Calculated properties

[r²SCAN on r²SCAN+rVV10 geometries] hydroxyl-covered wurtzite-type ZnO(0001) bearing 5.6 bridge-bonded OH groups per square nanometer, F atom (bonded to 2 Zn of the surface) of reacted NF3 (split into NO (with O from the slab, on O) and 3 × F (on Zn)), adsorbed at a surface density of 0.92 × 10¹⁴ per cm² (remark: the slab has an unscreened polarization field; other products may be lower): Bader charge of F (ground state) = -0.79 e, Bader charge of F (with the core hole, counting its charge) = -0.05 e, adsorbate's gain of Bader electrons with the core hole (which overstates the charge transfer) = 0.22
[r²SCAN on r²SCAN+rVV10 geometries] AlN(0001) with 75% F coverage relative to the top-layer Al sites, surface F atom (bonded to Al; 0.1 Å below the adsorbate-free surface's top heavy atom; one of 4 alike) beside intact adsorbed BCl3, adsorbed at a surface density of 1.00 × 10¹⁴ per cm² (remark: the slab has an unscreened polarization field; a bond of the surface opens): Bader charge of F (ground state) = -0.85 e, Bader charge of F (with the core hole, counting its charge) = -0.01 e, range of the initial-state F 1s shifts over the like atoms (highest less lowest) = 0.32 eV